Calculated properties

Mo2Fe in Fmmm, +1% uniaxial strain along [001] by vdW-DF-C09 → net magnetic moment μ 0.70 μB/atom
YV$_{2}$O$_{6}$ in C2, No. 5 by r²SCAN → net magnetic moment μ 0.11 μB/atom
CrPSe$_{4}$, sheet, +2.4% biaxial strain in its plane by GGA-PBEsol → net magnetic moment μ 0.50 μB/atom
NaMnBi in P4/nmm, No. 129, -0.75% biaxial strain in the (110) plane by vdW-DF-cx → net magnetic moment μ 0.00 μB/atom
Rb$_{4}$YCoO$_{5}$ in Cmcm, No. 63 by r²SCAN → net magnetic moment μ 0.00 μB/atom
FeNiO$_{2}$ in P4/mmm, No. 123 by GGA-PBEsol → net magnetic moment μ 1.39 μB/atom
Fe$_{3}$Ga in Fm$\bar{3}$m, No. 225, on the lattice of Fe3Si by GGA-PBE → net magnetic moment μ 1.36 μB/atom
Ba$_{3}$RhMn$_{2}$O$_{9}$ in R3m, No. 160 by rSCAN → net magnetic moment μ 0.07 μB/atom
CaFe2HfO6 in R32, at 6 GPa by GGA-PBEsol → net magnetic moment μ 0.20 μB/atom
CoCu in P2/m, No. 10 by GGA-PBE → net magnetic moment μ 0.80 μB/atom
CoPd in R$\bar{3}$m, No. 166, +2% uniaxial strain along [0001] by GGA-PBEsol → net magnetic moment μ 1.08 μB/atom; vs lab value: unstrained CoPd (Fm-3m): saturation moment per atom = 1.16 μB (extrapolated to 0 K and infinite field, magnetic induction)
Fe$_{4}$SeTe$_{3}$ in P$\bar{6}$m2, No. 187 by AM05 → net magnetic moment μ 0.86 μB/atom
NbV$_{3}$O$_{8}$ in Pmmm, No. 47, +4.5% shear strain between [100] and [010] by GGA-PBE → net magnetic moment μ 0.31 μB/atom
V$_{3}$S$_{4}$Se$_{2}$ in P$\bar{3}$m1, No. 164 by HSE → net magnetic moment μ 0.36 μB/atom
HfCoNiSi$_{2}$ in I$\bar{4}$m2, No. 119 by r²SCAN → net magnetic moment μ 0.22 μB/atom
NiMo in P4/mmm, No. 123, on the lattice of NiFe by GGA-PBEsol → net magnetic moment μ 0.00 μB/atom